DFT results

a Ge dangling bond (backed by three Ge) near the interface of Al2O3 on Ge(001), 0.7 Å into the Ge from interface 1, the upper (001) face of Ge against Al2O3, total charge 0, reaction: Ge-H + H′2 → Ge-H′ + HH′
functional: r²SCAN
remark: one path at one site in one model; an end point may not be fully relaxed; more than one step, with one saddle converged; HSE06 and r2SCAN have different tops; not checked against measurements
transition-state energy E$_{TS}$ referenced to the isolated neutral passivated dangling bond and H$_2$(g): 0.97 eV

2Ga+1Al-backed N dangling-bond trap near Si$_3$N$_4$ on polar-face Al$_{0.25}$Ga$_{0.75}$N, 0.8 Å into the Al0.25Ga0.75N from interface 2, the N face, (000-1), of Al0.25Ga0.75N against Si3N4, total charge 0, reaction: N-H + H′2 → N-H′ + HH′
functional: RPBE
remark: one path at one site in one model; more than one step, with one saddle converged; not checked against measurements
transition-state energy E$_{TS}$ referenced to the isolated neutral passivated dangling bond and H$_2$(g): 2.01 eV